First-principles data

crystalline silicon (Fd-3m) doped to 1.5×10²¹ cm⁻³ with substitutional thallium (3.12 atomic percent), periodic array of neutral dopants, at the undoped r2SCAN lattice, no spin-orbit coupling / TASK on r2SCAN geometries (remark: the same calculation in HSE06 missed its lab check) / calculated band gap change of the undoped host at the same hole concentration in a jellium background 0.034 eV / conductivity effective mass of the undoped host with an equal hole concentration in jellium 0.363 mₑ / ħω_p (unscreened, undoped host with jellium background, equal hole density) 2.42 eV
heavily antimony-doped 3C-SiC (F-43m, doping concentration 3.0×10²¹ cm⁻³, 6.25% Si-site substitution), periodic array of neutral dopants, at the undoped r2SCAN lattice, no spin-orbit coupling / HSE06 on r2SCAN geometries (remark: this method missed its lab check) / calculated bandgap shift of the undoped host with the same number of added electrons and a uniform compensating background -0.108 eV / electron optical mass in the jellium-doped pure host at equal carrier density 0.392 mₑ / unscreened plasma energy ħω_p of the undoped host at the same electron density in jellium 3.26 eV
2H-phase WS2 (P63/mmc) with 4.17% Ta-for-W substitution (dopant concentration 7.7×10²⁰ cm⁻³), bulk layered crystal, periodic array of neutral dopants, at the undoped r2SCAN+rVV10 lattice, no spin-orbit coupling / r2SCAN on r2SCAN+rVV10 geometries (remark: the same calculation in HSE06 missed its lab check) / calculated band gap change of the undoped host at the same hole concentration in a jellium background 0.009 eV / conductivity effective mass of the undoped host with an equal hole concentration in jellium 0.794 mₑ / ħω_p (unscreened, undoped host with jellium background, equal hole density) 1.15 eV
SiGe (F-43m) with Bi on 1.56% of the Ge sites (3.7×10²⁰ cm⁻³), ordered alloy, periodic array of neutral dopants, at the undoped r2SCAN lattice, no spin-orbit coupling / r2SCAN meta-GGA (remark: the same calculation in HSE06 missed its lab check) / calculated bandgap shift of the undoped host with the same number of added electrons and a uniform compensating background -0.004 eV / electron optical mass in the jellium-doped pure host at equal carrier density 0.333 mₑ / unscreened plasma energy ħω_p of the undoped host at the same electron density in jellium 1.23 eV
In2O3 (Ia-3) with Ta on 3.12% of the In sites (9.5×10²⁰ cm⁻³), periodic array of neutral dopants, site beside 6 O, at the undoped r2SCAN lattice, site symmetry 2, no spin-orbit coupling / r2SCAN meta-GGA (remark: the same calculation in HSE06 missed its lab check; another form is close in energy, and other methods may prefer it) / calculated bandgap shift of the undoped host with the same number of added electrons and a uniform compensating background -0.042 eV / increase in the absorption threshold energy on adding the same number of electrons to the undoped host in jellium 1.684 eV / electron optical mass in the jellium-doped pure host at equal carrier density 0.462 mₑ / unscreened plasma energy ħω_p of the undoped host at the same electron density in jellium 2.39 eV
P6₃mc phase of GaN with 2.08% of its gallium atoms replaced by cadmium (9.2×10²⁰ cm⁻³), periodic array of neutral dopants, at the undoped r2SCAN lattice, no spin-orbit coupling / TASK on r2SCAN geometries (remark: the same calculation in HSE06 missed its lab check) / calculated band gap change of the undoped host at the same hole concentration in a jellium background 0.028 eV / blue shift of the absorption edge of the undoped host at the same hole concentration in jellium 0.263 eV / conductivity effective mass of the undoped host with an equal hole concentration in jellium 1.41 mₑ / ħω_p (unscreened, undoped host with jellium background, equal hole density) 0.945 eV
crystalline InGaZnO4 (R3m) at a substitutional Si doping level of 3.1×10²¹/cm³ (Zn-site fraction 25%), crystal with Ga and Zn in separate layers, periodic array of neutral dopants, at the undoped r2SCAN lattice, no spin-orbit coupling / r2SCAN meta-GGA (remark: the same calculation in HSE06 missed its lab check) / calculated bandgap shift of the undoped host with the same number of added electrons and a uniform compensating background -0.028 eV / increase in the absorption threshold energy on adding the same number of electrons to the undoped host in jellium 2.698 eV / electron optical mass in the jellium-doped pure host at equal carrier density 0.786 mₑ / unscreened plasma energy ħω_p of the undoped host at the same electron density in jellium 3.28 eV
In2O3 (cubic, Ia-3) with a substitutional Hf content of 9.5×10²⁰/cm³ (3.12% of In lattice sites), periodic array of neutral dopants, site beside 6 O, at the undoped r2SCAN lattice, site symmetry 2, no spin-orbit coupling / LAK on r2SCAN geometries (remark: the same calculation in HSE06 missed its lab check; another form is close in energy, and other methods may prefer it) / calculated bandgap shift of the undoped host with the same number of added electrons and a uniform compensating background -0.006 eV / increase in the absorption threshold energy on adding the same number of electrons to the undoped host in jellium 1.180 eV / electron optical mass in the jellium-doped pure host at equal carrier density 0.392 mₑ / unscreened plasma energy ħω_p of the undoped host at the same electron density in jellium 1.83 eV
2H-phase WS2 (P63/mmc) with 1.56% N-for-S substitution (dopant concentration 5.7×10²⁰ cm⁻³), bulk layered crystal, periodic array of neutral dopants, at the undoped r2SCAN+rVV10 lattice, no spin-orbit coupling / TASK on r2SCAN+rVV10 geometries (remark: the same calculation in HSE06 missed its lab check) / calculated band gap change of the undoped host at the same hole concentration in a jellium background 0.004 eV / conductivity effective mass of the undoped host with an equal hole concentration in jellium 0.740 mₑ / ħω_p (unscreened, undoped host with jellium background, equal hole density) 1.03 eV
crystalline silicon (Fd-3m) doped to 1.5×10²¹ cm⁻³ with substitutional gallium (3.12 atomic percent), periodic array of neutral dopants, at the undoped r2SCAN lattice, no spin-orbit coupling / LAK on r2SCAN geometries (remark: the same calculation in HSE06 missed its lab check) / calculated band gap change of the undoped host at the same hole concentration in a jellium background 0.032 eV / conductivity effective mass of the undoped host with an equal hole concentration in jellium 0.411 mₑ / ħω_p (unscreened, undoped host with jellium background, equal hole density) 2.28 eV
P63mc 4H-SiC with 2.08% P occupancy of the C sublattice (1.0×10²¹ cm⁻³), periodic array of neutral dopants, site beside 4 Si (hexagonal), at the undoped r2SCAN lattice, site symmetry 3m, no spin-orbit coupling / HSE06 on r2SCAN geometries (remark: this method missed its lab check; another form is close in energy, and other methods may prefer it) / calculated bandgap shift of the undoped host with the same number of added electrons and a uniform compensating background -0.034 eV / electron optical mass in the jellium-doped pure host at equal carrier density 0.416 mₑ / unscreened plasma energy ħω_p of the undoped host at the same electron density in jellium 1.83 eV
bulk SiGe (F-43m) in which 3.7% of the germanium sites are occupied by boron (impurity density 8.7×10²⁰ cm⁻³), ordered alloy, periodic array of neutral dopants, at the undoped r2SCAN lattice, no spin-orbit coupling / HSE06 on r2SCAN geometries (remark: this method missed its lab check) / calculated band gap change of the undoped host at the same hole concentration in a jellium background -0.012 eV / conductivity effective mass of the undoped host with an equal hole concentration in jellium 0.326 mₑ / ħω_p (unscreened, undoped host with jellium background, equal hole density) 1.92 eV
Zn-substituted GaAs (F-43m, Ga-site dopant fraction 6.25%, dopant concentration 1.4×10²¹ cm⁻³), periodic array of neutral dopants, at the undoped r2SCAN lattice, no spin-orbit coupling / HSE06 on r2SCAN geometries (remark: this method missed its lab check) / calculated band gap change of the undoped host at the same hole concentration in a jellium background -0.024 eV / blue shift of the absorption edge of the undoped host at the same hole concentration in jellium 0.633 eV / conductivity effective mass of the undoped host with an equal hole concentration in jellium 0.429 mₑ / ħω_p (unscreened, undoped host with jellium background, equal hole density) 2.10 eV
InGaZnO4 (R3m) with Nb on 11.1% of the Zn sites (1.4×10²¹ cm⁻³), crystal with Ga and Zn in separate layers, periodic array of neutral dopants, at the undoped r2SCAN lattice, no spin-orbit coupling / TASK on r2SCAN geometries (remark: the same calculation in HSE06 missed its lab check) / calculated bandgap shift of the undoped host with the same number of added electrons and a uniform compensating background -0.034 eV / increase in the absorption threshold energy on adding the same number of electrons to the undoped host in jellium 1.244 eV / electron optical mass in the jellium-doped pure host at equal carrier density 0.473 mₑ / unscreened plasma energy ħω_p of the undoped host at the same electron density in jellium 1.99 eV
bulk Ge (Fd-3m) containing Sb_Ge defects at a site fraction of 0.781% (3.4×10²⁰ cm⁻³), periodic array of neutral dopants, at the undoped r2SCAN lattice, no spin-orbit coupling, conduction band edge taken at L / HSE06 on r2SCAN geometries (remark: this method missed its lab check; the band edge that is followed isn't the host's outermost in this method) / calculated bandgap shift of the undoped host with the same number of added electrons and a uniform compensating background -0.015 eV
P6₃mc phase of GaN with 1.39% of its gallium atoms replaced by magnesium (6.1×10²⁰ cm⁻³), periodic array of neutral dopants, at the undoped r2SCAN lattice, no spin-orbit coupling / TASK on r2SCAN geometries (remark: the same calculation in HSE06 missed its lab check) / calculated band gap change of the undoped host at the same hole concentration in a jellium background 0.018 eV / blue shift of the absorption edge of the undoped host at the same hole concentration in jellium 0.193 eV / conductivity effective mass of the undoped host with an equal hole concentration in jellium 1.43 mₑ / ħω_p (unscreened, undoped host with jellium background, equal hole density) 0.767 eV